Simulation summary

Formula  System  Method  Remark  Energy of the final state relative to the neutral passivated site alone and an electron at the conduction edge of Si0.75Ge0.25 [eV]
SiO₂ on Si₀.₇₅Ge₀.₂₅(001) with the in-plane lattice parameter of the Si₀.₇₅Ge₀.₂₅ fixed to that of Si  Si dangling bond (backed by two Si and one Ge, a model of the Pb1 centre) near the interface, 1.0 Å into the Si0.75Ge0.25 from interface 1, total charge -1, reaction: Si-H → bare Si + H in a nearby bond  r2SCAN meta-GGA  one path at one site in one model; the products have a lower arrangement; the same calculation in HSE06 missed its lab check  2.46